We ran PBEsol on r²SCAN geometries on an extra Ru atom in amorphous Ru50Ti50 (relaxed from the largest voids, mean over sites) (remark: not checked against measurements; a learned potential made the glass; the glass settled further at some sites) and found that its dissolution energy relative to bulk Ru is -0.32 eV. We ran r2SCAN meta-GGA on Pd(Al) in AlRu (Pm-3m) (remark: not checked against measurements) and found that its E_sol(Pd), μ_Pd = E_bulk(Pd), μ_Al = E_bulk(Al) is 2.40 eV. When one H2 molecule in amorphous Si4O5N2 (at one cell's lowest site, centred 2.76 Å from the nearest atom of the undisturbed glass, closest contact H to O 2.45 Å) is calculated with PBE0-D3(BJ) on r²SCAN+rVV10 geometries (remark: not checked against measurements; a learned potential made the glass), the energy of solution from the gas phase (negative if energetically favourable) is -0.14 eV. We ran optB86b-vdW on r²SCAN geometries on La(Rh) in Rh (Fm-3m) (remark: not checked against measurements) and found that its dissolution energy of La, referenced to bulk La is 0.41 eV. When W(Si) in MoSi2 (I4/mmm) (chemical potentials bounded by the elemental phases or spontaneous vacancy formation, competing compounds not considered) is calculated with PBEsol on r²SCAN geometries (remark: not checked against measurements; may not be converged with the cell's size), the dissolution energy of W from bulk W (Mo-rich) is 2.89 eV and the dissolution energy of W from bulk W (Si-rich) is 3.79 eV. We ran optB86b-vdW on r²SCAN geometries on Ru on C's site in WC (P-6m2) (remark: not checked against measurements) and found that its Ru impurity formation energy, referenced to bulk Ru and diamond is 7.79 eV. We ran HSE06 on r²SCAN geometries on amorphous As2Se3 with one added Cu atom (charge state q = +1, electron chemical potential at midgap, average over the cells' most stable sites) (remark: not checked against measurements; a learned potential made the glass; the guest binds to a flaw of the glass in some cells) and found that its E_sol (ref. free Cu atom) is -3.23 eV. When Ru(Zr) in ZrB2 (P6/mmm) is calculated with PBEsol on r²SCAN geometries (remark: not checked against measurements; may not be converged with the cell's size), the E_sol(Ru), μ_Ru = E_bulk(Ru), μ_Zr = E_bulk(Zr) is 4.54 eV.